Computed values

gas-phase reaction CHF3 → CHF2 + F
functional: ωB97M-V//PBE0-D3(BJ)
ΔH_diss(298 K) of the bond: 530.1 kJ mol⁻¹
reaction free energy at 298 K and 1 bar: 484 kJ mol⁻¹
reaction free energy at 500 K and 1 bar: 452 kJ mol⁻¹
reaction free energy at 700 K and 1 bar: 420 kJ mol⁻¹

the gas-phase reaction In(NMe2)(OH)2 → In(OH)2 + NMe2
functional: r2SCAN-D4//PBE0-D3(BJ)
remark: not checked against measurements
ΔH_diss(298 K) of the bond: 189.5 kJ mol⁻¹